Calculated properties

Within ωB97M-V/SMD//B3LYP-D4, the transition state in the aqueous cleavage of the Ga-O bond of Ga(OH)2(H2O)-OSn(OH)3 (a cluster model of an oxide of In, Ga, Zn or Sn, such as IGZO or ITO) by water (3 further explicit waters, in pure water, hydrolysis; at this point: Ga-O breaks) is found to have a Ga-O WBO (bond to leaving group) of 0.09. A Si substitutional on Al (Si_Al) in AlSb in F4̄3m (charge state -1, off-site Si (interstitial–vacancy-like), free-carrier scattering neglected, defect concentration 1×10²⁰ cm⁻³) was studied in r²SCAN + T-matrix and Boltzmann transport (remark: this method missed its lab check on dopants that give free carriers; the defect's scattering is probably a little low), where its phonon thermal conductivity at 300 K with defect-induced force-constant changes but no mass difference equals 15.0 W m-1 K-1. The Mn interstitial (Mnᵢ) in β-SiC (net charge +1 per defect, number density 1 x 10^20/cm^3, scattering by free charge carriers excluded) was studied in HSE06 (partly with r²SCAN force constants) + T-matrix and Boltzmann transport (remark: the same calculation in r2SCAN missed its lab check on dopants that give free carriers; the defect's scattering is probably a little low; may not be converged in the phonon mesh), where its κ_lat at 300 K with defect-induced IFC changes alone (defect mass set to zero) equals 361 W m-1 K-1. Within r²SCAN-D4//ωB97X-D3(BJ), the gas-phase abstraction Ru(cod)(CO)3 + H → Ru(cyclo[CH2CH2CHCHCH2CHCHCH])(CO)3 + H2 (cod: 1,5-cyclooctadiene) (remark: the same calculation in ωB97M-V missed its lab check on transition metals' reaction enthalpies) is found to have an enthalpy of reaction at 298 K of -92.1 kJ/mol. Within HSE06 ΔSCF on r²SCAN+rVV10 geometries, a Si atom (in C3H9Si; bonded to 3 C, and to O of the surface) of reacted SiHMe3 (split into C3H10OSi (with OH from the slab, with no bond to the surface) and H (on Si)) on Si0.5Ge0.5(100), with OH on each dimer's Si and H on its Ge, on alternate sides of the row (coverage 0.82 per nm²) (remark: not checked against measurements; one random arrangement of the alloy; other products may be lower) is found to have a core-level Si 2p3/2 binding-energy shift (relative to Si bonded to H and 3 C in gaseous SiHMe3) of -0.79 eV. A vanadium substitutional on Al in InAlP₂ in P4̄m2 was studied in DD-RSH-CAM (remark: this method missed its lab check on levels), where its ZPL position for hole capture by a center of charge -1 equals 1.45 eV, its lattice relaxation energy for hole capture by the -1 charge state equals 0.28 eV, its average phonon energy for hole capture in charge state -1 equals 33 meV, its lower-bound Huang-Rhys factor for capture of a hole by the defect with charge -1 equals 8.3, its classical barrier for nonradiative hole capture in charge state -1 equals 1.25 eV and its E_em (radiative h⁺ capture, initial charge -1) equals 1.18 eV. Within HSE06 (relaxed in HSE06), interstitial O in amorphous Ga-Zn oxide (Ga:Zn = 1:2) (at a site where it rests at charge 0 as a peroxide ion, with O bonded to Zn at 1.97 Å, Zn at 2.04 Å, Zn at 2.20 Å, and O bonded to Zn at 2.01 Å, Ga at 2.20 Å, Zn at 2.50 Å) (remark: a learned potential made the glass; not checked against measurements, and a related check on crystals missed; the RPA puts such levels lower in energy; one site in one model) is found to have a trap depth E_c − E_t (0/2-) of 1.11 eV. Ti on Si's site next to a vacancy of N in beta-Si3N4 in P63/m (in its lowest form at each charge) was studied in DD-r²SCAN (remark: the supercell may bias an open shell's anisotropy; not checked against measurements), where its dE_f/dε for biaxial strain in the (001) plane, tension positive, q = 0 equals 4 meV/%, its strain derivative of the defect formation energy for uniaxial stress along [100] (tensile strain positive), charge state 0, minimum over defect orientations equals -30 meV/% and its maximum ∂E_form/∂ε over orientations, uniaxial tension along [100] with lateral relaxation, charge state 0 equals 24 meV/%. Within r²SCAN, C on O's site in rutile SnO2 in P42/mnm (net spin 0 μB at charge +4 and 1 μB at charge +3, in a metastable form at charge +4 and +3) (remark: it has rearranged away from the named sites; one charge is never the lowest (negative U); the same atoms are lower as another defect; this method missed its lab check) is found to have a trap level E_t − E_v (4+/3+) of 0.94 eV and a trap depth E_c − E_t (4+/3+) of 0.84 eV. Within r²SCAN, crystalline ZnSe (F-43m) containing 6.25 As_Se impurities per hundred Se sites (1.4×10²¹ cm⁻³) (regularly spaced neutral dopants, constrained to the pristine r2SCAN cell, no SO coupling) (remark: the same calculation in HSE06 missed its lab check) is found to have a theoretical bandgap shift upon doping, measured between the host-like band edges of -0.139 eV. The reaction MoCl5 → MoCl4* + Cl* (dissociative adsorption) on uncovered Ni(111) surface (lateral cell area of 0.83 nm²) was studied in transition-state theory on RPBE//r²SCAN+rVV10 (remark: r2SCAN+rVV10 missed its lab check on barriers), where its base-10 logarithm of the rate constant (s⁻¹) at 100 °C, with the adsorbed state as the initial state equals 11.3, its base-10 logarithm of the rate constant (s⁻¹) at 200 °C, with the adsorbed state as the initial state equals 11.5, its base-10 logarithm of the rate constant (s⁻¹) at 300 °C, with the adsorbed state as the initial state equals 11.7 and its base-10 logarithm of the rate constant (s⁻¹) at 400 °C, with the adsorbed state as the initial state equals 11.8. Cu on La's site in hexagonal La2O3 in P-3m1 (charge +1, spin 1/2, about C1 symmetry, nucleus: La with 7 O at 2.29 to 2.70 Å, 2.68 Å from the atom with the most spin) was studied in HSE (remark: a lower, rearranged state exists), where its Voronoi atomic spin population ρ equals 0.012 electrons, its l = 0 projected spin population in the atom's PAW sphere equals 0.001 electrons, its PAW-sphere p spin population of the atom equals 0.010 electrons, its integrated d spin density inside the atomic PAW sphere equals -0.003 electrons and its f component of the site's PAW-sphere spin magnetisation equals 0.003 electrons. Within HSE06 ΔSCF on r²SCAN+rVV10 geometries, a C atom (bonded to 3 H and Pt; one of 3 alike) of intact adsorbed Pt(MeCp)Me3 on F-terminated amorphous Al₂O₃ (7.2 F nm⁻²) (coverage = 0.90/nm2) (remark: not checked against measurements; one small patch, and a learned potential made the glass; the surface is metastable, as it has a lower form) is found to have a core-level C 1s binding-energy shift (relative to C bonded to 3 H and Pt in gaseous Pt(MeCp)Me3) of 0.76 eV. Al on Ga's site next to F on N's site in wurtzite GaN in P63mc (charge +1, spin 1/2, about Cs symmetry, nucleus: Ga with 4 N at 1.94 to 1.95 Å, 3.13 Å from the atom with the most spin, mean of 2 alike) was studied in HSE (remark: this charge is never the stable one; the isotropic part lacks core polarization), where its gallium-69 hyperfine parameter along the principal axis of weakest coupling equals 50.8 MHz, its intermediate-magnitude principal value of the ⁶⁹Ga hyperfine tensor equals 51.4 MHz and its largest-magnitude principal value of the ⁶⁹Ga hyperfine tensor equals 58.7 MHz. Within r²SCAN + harmonic transition-state theory, a regular O atom near the interface of nitrided SiO2 on the polar faces of 4H-SiC (0.6 Å into the amorphous SiO2 from interface 2, the C face, (000-1), of 4H-SiC against nitrided SiO2, total charge +1, reaction: H in a bond of the channel → H on the interface's O) (remark: one path at one site in one model; only H's modes are counted; no tunnelling; not checked against measurements) is found to have a k_H/k_D for the forward reaction at 125 °C of 2.4, a k_H/k_D for the forward reaction at 400 °C of 1.8, a KIE (k_H/k_D) of the reverse reaction at 125 °C of 3.4 and a KIE (k_H/k_D) of the reverse reaction at 400 °C of 2.2. Within r²SCAN, an O atom (bonded to 3 In and 1 Zn; 3.83 Å from the defect) at interstitial H (charge -1; as a hydroxyl; nearest metals In at 2.4 Å, In at 2.6 Å, Zn at 2.7 Å, Zn at 2.7 Å and In at 2.8 Å) in amorphous In-Zn oxide (In:Zn = 2:1) (remark: such values missed their lab check; a learned potential made the glass; it may ionize in a larger cell; metals trap two of the electrons, and in HSE06 such forms are almost never as stable as charge +1) is found to have a nuclear quadrupole coupling constant C_Q of ¹⁷O of 2.10 MHz and a η_Q of 0.53. InN (P63mc) with Se on 6.25% of the N sites (2.0×10²¹ cm⁻³) (periodic array of neutral dopants, at the undoped r2SCAN lattice, no spin-orbit coupling) was studied in TASK on r²SCAN geometries (remark: the same calculation in HSE06 missed its lab check), where its optical effective mass along the c axis (undoped host, rigid bands, same electron concentration) equals 0.498 m₀ and its optical effective mass normal to c of the undoped host at the same electron density in the rigid-band approximation equals 0.539 m₀. Within r²SCAN+rVV10, the reaction Zn(C2H5)2(g) → ZnC2H5* + C2H5* (dissociative adsorption; ZnC2H5 goes to the P atom and C2H5 to the Ga atom) at the two atoms of one dimer (bare Ga and bare P) on clean GaP(001)-2×4 with mixed dimers (2.36 nm² cell) (remark: charges from the smooth valence density) is found to have a Q_Bader (gas-derived atoms, adsorbed products) of -0.05 e. Within r²SCAN molecular dynamics, the recoil ejection of Hf from the surface of fluorinated monoclinic HfO2(001), with 7.6 bridging F per nm² (kick 25° from the outward normal at a random open azimuth to the Hf atom, which has 4 Hf-O and 2 Hf-F bonds to the surface and lies 1.13 Å below the highest atom, 1.06 nm² cell at 0 K, one trajectory after a recoil of 30.67 eV, the departing fragment being the kicked atoms with any ligands that hung on them, less any that have broken away) (remark: may be off, as the trajectory didn't conserve energy well) is found to have a peak retarding force on the leaving fragment of 8.91 eV/Å and an elevation gain of the outgoing fragment where the pull-back force peaks of 7.22 Å. Within transition-state theory on RPBE//r²SCAN+rVV10, the reaction SiF4(g) → SiF3* + F* (dissociative adsorption) at neighbouring atoms of two dimers in one row (bare Si and bare Si) on 2×1-reconstructed Si(001), otherwise H-terminated (lateral cell area of 2.36 nm²) (remark: r2SCAN+rVV10 missed its lab check on barriers) is found to have a common logarithm of the barrier-crossing frequency per free site, in s⁻¹, from the gas at 1 Torr and 400 °C of -2.5, a common logarithm of the barrier-crossing frequency per free site, in s⁻¹, from the gas at 1 Torr and 600 °C of -1.3, a common logarithm of the barrier-crossing frequency per free site, in s⁻¹, from the gas at 1 Torr and 800 °C of -0.5 and a common logarithm of the barrier-crossing frequency per free site, in s⁻¹, from the gas at 1 Torr and 1000 °C of 0.1. Within r²SCAN+rVV10, La–Y co-doped polar o-phase HfO₂ (Pca2_1) with La on 3.12% and Y on 3.12% of cation sites, compensated by vacancies on 1.56% of O sites (fully relaxed, single Hf₃₀LaYO₆₃ SQS) (remark: not checked against measurements) is found to have a unit-cell edge length a of 5.251 Å, a b lattice parameter of 5.034 Å and a c-axis lattice constant of 5.077 Å. Within r²SCAN, an O atom (bonded to 1 In and 3 Ga; to 1 In and 2 Ga without the defect; 2.63 Å from the defect) at interstitial H (charge -1; as H on metal; nearest metals Ga at 1.7 Å, Ga at 2.0 Å, In at 3.1 Å, In at 3.1 Å and In at 3.3 Å) in amorphous In-Ga oxide (In:Ga = 1:1) (remark: such values missed their lab check; a learned potential made the glass; usually not the lowest form at this charge) is found to have a nuclear quadrupole coupling constant C_Q of ¹⁷O of 2.06 MHz and a η_Q of 0.87. SiH₄* dissociation to SiH₃* + H* on Cl/Ru(0001) with 6.9 Cl atoms/nm² (lateral cell area: 1.02 nm²) was studied in harmonic transition-state theory on optB88-vdW//rev-vdW-DF2 (remark: the same calculation in rev-vdW-DF2 missed its lab check on clean surfaces' barriers), where its log10 of the reverse rate coefficient in s⁻¹ per surface site at 300 °C, for unit coverages of the reacting species equals 9.8. a free-standing wurtzite (P6_3mc) GaN(101̄0) slab with 6 cation layers (unpassivated slab, 2×1 in-plane supercell, 1 Al in place of Ga per 33 Å², dopants in the outermost cation plane) was studied in one-shot HSE06 on r²SCAN+rVV10 orbitals and geometries (remark: not checked against measurements), where its solution energy (taking up wurtzite AlN and giving off wurtzite GaN) equals -0.042 eV per Al. a bilayer of ZrSSe (S-Zr-Se from the bottom) on ZrSe2 in AbC CbA stacking (sites lettered from the bottom, anions in capitals, strained to a common lattice) was studied in optB86b-vdW (remark: not checked against measurements; sensitive to the choice of valence shells), where its E − E(AbC AcB) equals 63.10 meV per unit cell and its vertical separation between the closest atomic planes of neighboring layers equals 3.509 Å. Within GGA-PBEsol, diffusion of the pair of substitutional Al and a vacancy on Ta sites along the (11-21) twin boundary in WC-type TaN (remark: not checked against measurements; not relaxed in its magnetic state) is found to have a lowest-direction migration energy relative to bulk of -0.38 eV and a migration barrier in the easiest direction minus the bulk's, plus the segregation energy of -2.54 eV. Within HSE, the vacancy–Sc complex (V_O–Sc_Zr) in monoclinic ZrO₂ in P2₁/c (charge +2, spin 1/2, on the O site with 3 Zr at a mean 2.09 Å, about C1 symmetry, nucleus: O with 2 Zr at 2.05 to 2.18 Å and 1 Sc at 2.11 Å, 2.51 Å from the atom with the most spin) is found to have a PAW-sphere p spin population of the atom of 0.103 electrons. The reaction O-H* + Si(NMe2)4 → O-Si(NMe2)3* + HNMe2 (first ligand exchange) on SiO₂(101) (α-cristobalite, 4.9 single silanols/nm²) (lateral cell size 1.63 nm²) was studied in r²SCAN+rVV10, where its change in outward dipole moment per cell from the pre-reaction to the post-reaction surface (any gaseous product removed) equals 0.74 e Å. Cr at the Rh/β-Si₃N₄ coincidence phase boundary, (111) plane of Rh against (0001) plane of β-Si₃N₄ (1 solute per 1.56 nm², 25:3 surface unit cell match, twist angle 30°, Si₃N₄ strain 2% and 2%) was studied in RPBE (remark: the same calculation in r2SCAN missed its lab check; an idealized interface, with no sites tried inside the Si3N4; the fracture surfaces are metastable), where its change in Griffith work of interfacial separation per solute atom (Rice-Wang, negative if embrittling), solute on the rhodium fracture surface equals -0.02 eV. An O atom (bonded to 1 Ga and 2 Zn; 3.21 Å from the defect) at interstitial H (charge -1; as H on metal; nearest metals Ga at 1.6 Å, In at 2.2 Å, Zn at 2.6 Å, Zn at 2.7 Å and Ga at 3.6 Å) in In-Ga-Zn oxide (amorphous, 1:1:2 metal atomic ratio) was studied in HSE06 on r²SCAN geometries (remark: such values missed their lab check; a learned potential made the glass; usually not the lowest form at this charge; includes a lasting rearrangement of the glass), where its nuclear quadrupole coupling constant C_Q of ¹⁷O equals 4.76 MHz. Within RPBE on rescaled r²SCAN geometries, interstitial Br in CoSi in P213 (under 1 bar of Br2, if no compound forms) (remark: not checked against measurements; the small cell strains the interstitial, raising its energy) is found to have a base-10 logarithm of the solid solubility of bromine at 100 °C in atoms per matrix atom of -143.9, a base-10 logarithm of the solid solubility of bromine at 400 °C in atoms per matrix atom of -81.9 and a base-10 logarithm of the solid solubility of bromine at 800 °C in atoms per matrix atom of -53.1. Within GGA-PBEsol, antipolar Pbca-Hf₀.₅Zr₀.₅O₂ with 3.12% of the host cations replaced by beryllium and 1.56% of the oxygen sites left vacant to compensate (in-plane cell vectors of the polar phase's (001) plane scaled by -2% biaxial strain, own orientation of lowest energy, one special quasi-random Zr₁₆Hf₁₅BeO₆₃ cell) (remark: not checked against measurements) is found to have an energy referenced to the polar Pca21 film of -35.5 meV per formula unit.